DFT results

r2SCAN meta-GGA run on SrLa2HfO6 (R3, #146) finished: volumetric mass density = 6.688 g/cc, average nearest-neighbor distance = 2.192 angstrom, unit-cell parameter a = 6.019 angstrom, cell length c = 15.19 angstrom, avg. NN distance at the La site (6 neighbors) = 2.465 angstrom
DFT (PBEsol) run on Rb2TeO2F4 (I4/m, #87), -1.6% uniaxial strain along [001] (remark: without LO-TO splitting) finished: highest optical phonon frequency at Γ = 807 cm-1
r2SCAN meta-GGA run on WPd2 (Immm, #71) finished: lowest optical phonon frequency at Γ (imaginary shown as negative) = 116.4 cm-1
r2SCAN+D3(BJ) run on Bi2S2Te (C2/m), -1.5% uniaxial strain along [100] finished: longest S bond length in the first coordination shell = 2.751 angstrom, average transverse strain = 0.533 %